Task: estimate the PBEsol ΔSCF on r²SCAN+rVV10 geometries result for a Cl atom (bonded to Ta; one of 4 alike) of intact adsorbed TaCl5 on (111) surface of TiN with a full oxygen overlayer where the next nitrogen layer would lie and hydrogen on every third oxygen atom (coverage = 1.08/nm2) (remark: its lab check passed, but had no case like this; an idealized termination; a bond of the surface opens).
Answer: Cl 2p3/2 core-level binding energy relative to E$_{F}$ (calibrated against one experimental peak) 198.89 eV

Q: What does r²SCAN ΔSCF on r²SCAN+rVV10 geometries give for a Cl atom (in Cl2P; bonded to P; one of 2 alike) of reacted PCl3 (split into Cl2P (on Ge) and Cl (on Ge)) on bare Ge(100) in the p(2×2) buckled-dimer reconstruction (coverage = 0.78/nm2) (remark: its lab check passed, but had no case like this; other products may be lower; less sure, as electrons probably drifted into a level that the hole pulls down)?
A: The Cl 2p3/2 core ionization energy (relative to the vacuum level of the surface with no adsorbate, calibrated using one experimental peak) is 204.20 eV.

Task: estimate the r²SCAN ΔSCF on r²SCAN+rVV10 geometries result for a surface Cl atom (bonded to Si, and to Al of the adsorbate; level with the adsorbate-free surface's top heavy atom) beside reacted AlMe2Cl (split into CH3AlCl2 (with Cl from the slab, on Cl) and CH3 (on Si)) on α-cristobalite SiO$_{2}$(101) surface with 4.9 Cl atoms per nm² (coverage = 0.61/nm2) (remark: its lab check passed, but had no case like this; other products may be lower).
Answer: Cl 2p3/2 core ionization energy (relative to the vacuum level of the surface with no adsorbate, calibrated using one experimental peak) 206.56 eV